DFT-r2SCAN gives CaAu6Ge2 in P4/mmm a real part of the dielectric constant at a wavelength of 633 nm of -7.4 and an imaginary dielectric function ε_2(633 nm) of 20.

DFT-r2SCAN gives ScZrCS in P6_3mc a real part of the dielectric constant at a wavelength of 633 nm of 11 and an imaginary dielectric function ε_2(633 nm) of 7.3.

DFT-r2SCAN gives Mn2CoZnN in P4/mmm a real part of the dielectric constant at a wavelength of 633 nm of 1.1 and an imaginary dielectric function ε_2(633 nm) of 17.

DFT-r2SCAN gives HfFe3Ge2 in P6_3/mmc a real part of the dielectric constant at a wavelength of 633 nm of -3.7 and an imaginary dielectric function ε_2(633 nm) of 22.

DFT-r2SCAN gives Nb4AuSiC2 in P-6m2 a real part of the dielectric constant at a wavelength of 633 nm of 1.8 and an imaginary dielectric function ε_2(633 nm) of 21.

DFT-r2SCAN predicts that MgZr2Ga9 in P4/mmm has a real part of the dielectric constant at a wavelength of 633 nm of -13 and an imaginary dielectric function ε_2(633 nm) of 31.

DFT-r2SCAN predicts that BaSr3In3 in R-3m has a real part of the dielectric constant at a wavelength of 633 nm of -1.5 and an imaginary dielectric function ε_2(633 nm) of 7.7.

DFT-r2SCAN gives Ta2Ru3Pt2 in C2/m a real part of the dielectric constant at a wavelength of 633 nm of 1.3 and an imaginary dielectric function ε_2(633 nm) of 29.